Computed values

Formula  Space group  System  Method  Remark  Hf 4f core-level shift (CLS) referenced to the ideal bulk crystal [eV]
HZO  Pc  aluminum–fluorine complex (Al$_\text{Hf}$–F$_\text{O}$), polar orthorhombic phase, Hf and Zr in alternate (001) planes, charge -2, on the O site with 2 Hf at 2.04 to 2.13 Å and 1 Zr at 2.17 Å, atom: Hf with 6 O at 2.01 to 2.25 Å and 1 F at 2.37 Å, 2.4 Å from the defect  PBEsol ΔSCF on r²SCAN geometries  such values missed their lab check, which had only other elements; the frozen core may make Hf's shifts 10 to 20% too large; less sure, as charge may have moved towards the hole  -0.37